DFT results

Formula, Space group, Case, Functional, Remark, Result
CaAgF4, I41/a, -, rev-vdW-DF2, doubtful: it includes the strain energy of another functional's geometry, formation enthalpy -2.6 eV/atom
CoAuAgSn2, P3m1, "neutral vacancy on the cobalt sublattice (V_Co), 30-site supercell, all Δμ = 0 relative to the elemental phases", hybrid DFT (HSE06), doubtful: it includes the strain energy of another functional's geometry, ΔE_f -1.7 eV
Sr6S5Se (010) surface, C2/m, 19.1-Å-thick slab, PET-OMat-S (machine-learned potential), -, surface energy per unit area 0.8 J/m^2
TaCu, P4/nmm, "(101) surface, 10.4 Å film", HSE03, -, calculated band-gap energy 0.0 eV